orthorhombic CoWP (No. 62), uniaxial strain ε = +0.5% along [010] / r2SCAN meta-GGA / DOS within ~0.4 eV of EF: 0.549 states/eV per atom / energy relative to the unstrained structure: 0.217 meV/atom / uniaxial stress (tension positive): 1.233 GPa
orthorhombic MgLi₂P (No. 62) / r2SCAN meta-GGA / DOS within ~0.4 eV of EF: 0.261 states/eV per atom
trigonal GaAl₅N₅As (No. 156) / rVV10 / DOS within ~0.4 eV of EF: 0.095 states/eV per atom
monoclinic WTiSi₂ (No. 6), uniaxial strain ε = -0.8% along [100] / GGA-PBE / DOS within ~0.4 eV of EF: 0.553 states/eV per atom
orthorhombic TaW₃Se₈ (No. 25), under biaxial strain of -1.5% in the (010) plane / GFN1-xTB (tight binding) / DOS within ~0.4 eV of EF: 0.304 states/eV per atom / energy relative to the unstrained structure: 5.292 meV/atom / average in-plane stress (tensile positive): -3.061 GPa
FeYAsS (P4/nmm), spins alternating (110) planes / PW91 / DOS within ~0.4 eV of EF: 0.490 states/eV per atom / max. atomic spin moment ms: 2.148 μ_B
trigonal Ag₅Pb₂O₆ (No. 162), +6.75% [0001]/[112̄0] shear strain / GGA-PBE / DOS within ~0.4 eV of EF: 0.103 states/eV per atom
orthorhombic TaW₂ReSe₈ (No. 25) / DFT-LDA / DOS within ~0.4 eV of EF: 0.381 states/eV per atom